First-principles data

DFT (r2SCAN) predicts that Sr2NdCu2GaO7 (Ima2) (remark: 4f levels left out) has a calculated minimum direct band gap of 1.04 eV.
DFT (r2SCAN) gives GaVFe2 (Fm-3m) a N_3d(EF) of Fe in states/(eV·Fe atom) of 0.49, a N_3d(EF) of V in states/(eV·V atom) of 0.22, a N_4s(EF) of Ga in states/(eV·Ga atom) of 0.010 and a N_4p(EF) of Ga in states/(eV·Ga atom) of 0.099.
DFT (r2SCAN) predicts that alpha-Sm (R-3m) has a ρλ product along the least favorable axis of 17.5 ×10⁻¹⁶ Ω m².
DFT (r2SCAN) gives Al3Pt4PdY2 (P-4m2) an unscreened Drude plasma energy of 4.14 eV, a lowest principal unscreened plasma frequency of 3.20 eV, a lowest-energy plasmon of 13.64 eV, a quasi-static Q_LSPR (−ε1/ε2) at 633 nm of 0.30, an αs (opaque sample) of 38 % and a T_lum (film thickness 10 nm) of 32 %.
r2SCAN+U shifted to the HSE06 gap predicts that NbMnMg30O32 (P4/mmm) has a long-wavelength refractive index of 1.74, an electronic dielectric constant of 3.04, a refractive index at 589 nm of 1.76, a long-wavelength Δn of 0.003, an optical anisotropy Δn (589 nm) of 0.005 and a direct-transition absorption onset at α = 1 × 10⁴ cm⁻¹ of 3.21 eV.
DFT (r2SCAN) predicts that GaZn2Ba3 (C2/c) has an E_f of -0.29 eV per atom.
DFT (r2SCAN) predicts that ZnZr6Hf (Pm-3) has an E_f of 0.03 eV per atom.
DFT (r2SCAN) predicts that RhAlSr2O6 (Fm-3m) has an aluminum 3p occupation number per atom of 0.6, an aluminum 3p band centre (filled states only, Fermi level at zero) of -4.97 eV, a rhodium 4d occupation number per atom of 6.7, a rhodium 4d band centre (filled states only, Fermi level at zero) of -4.43 eV, an oxygen 2p occupation number per atom of 5.1 and an oxygen 2p band centre (filled states only, Fermi level at zero) of -3.05 eV.
DFT (r2SCAN) gives Ag2PdBa2 (C2/m) a N_5d(EF) of Ba in states/(eV·Ba atom) of 0.63, a N_4d(EF) of Pd in states/(eV·Pd atom) of 0.14 and a N_4d(EF) of Ag in states/(eV·Ag atom) of 0.028.
DFT (r2SCAN) gives Nb2Co4Zn3 (C2/m) a niobium 4d occupation number per atom of 4.7, a niobium 4d band centre (filled states only, Fermi level at zero) of -3.03 eV, a cobalt 3d occupation number per atom of 7.8, a cobalt 3d band centre (filled states only, Fermi level at zero) of -2.75 eV, a zinc 3d occupation number per atom of 9.9 and a zinc 3d band centre (filled states only, Fermi level at zero) of -7.66 eV.
DFT (r2SCAN) gives Mn5W2SiB2 (P4/mbm) an avg. Bader charge (W) of 0.64 e, an avg. Bader charge (Mn) of 0.15 e, an avg. Bader charge (Si) of -0.14 e and an avg. Bader charge (B) of -0.94 e.
DFT (r2SCAN) predicts that Al2AsP (I-42d) has an energy separation between the two highest valence bands of 0.00 eV.
r2SCAN+rVV10 shifted to the HSE06 gap gives NpUK2S6 (P21/c) a RI at 589 nm (55° from the c axis) of 2.70, a principal refractive index at 589 nm (20° from a) of 2.82 and a refractive index for 589 nm light polarised parallel to the b-axis of 2.88.
DFT (r2SCAN) gives Sr4O3F2 (C2/m) a nearest-neighbour Sr–O distance of 2.45 angstrom and a nearest-neighbour Sr–F distance of 2.49 angstrom.
DFT (r2SCAN) gives Pd6PtIn2 (Fmmm) a palladium 4d occupation number per atom of 9.3, a palladium 4d band centre (filled states only, Fermi level at zero) of -2.59 eV, a platinum 5d occupation number per atom of 9.1, a platinum 5d band centre (filled states only, Fermi level at zero) of -2.75 eV, an indium 5s occupation number per atom of 1.0 and an indium 5s band centre (filled states only, Fermi level at zero) of -6.55 eV.
DFT (r2SCAN) gives Ga2Pt2MgBa (P-3m1) an interband part of Im ε(ω) at a photon energy of 3 eV of 10 and an interband part of Im ε(ω) at a photon energy of 5 eV of 5.8.